{"compound": "CH3N(C)CH(a) → CH3NC(a) + CH(a) on the cobalt (0001) surface", "method": "harmonic transition-state theory on rev-vdW-DF2", "remark": "this method missed its lab check on barriers", "log10 kf(200 °C) in s⁻¹": 9.1, "log10 kf(300 °C) in s⁻¹": 9.9, "log10 kf(400 °C) in s⁻¹": 10.4, "log10 of the site-normalized backward rate constant in s⁻¹ at unit coverages, 300 °C": 3.0}
{"compound": "α-cristobalite SiO2(101) slab bearing 4.9 single silanols (≡Si-OH) per square nanometer of surface", "system": "band of the bend of OH bonded to Si (the highest in wavenumber of 3 such; one mode per cell) at the reacting site after the step O-H* + Hf(OMe)4 → O-Hf(OMe)3* + MeOH, 1.6 nm² cell", "method": "rev-vdW-DF2", "remark": "not checked against measurements; the product may have lower forms", "surface-normal component of the infrared intensity per cell [km/mol]": 1.0}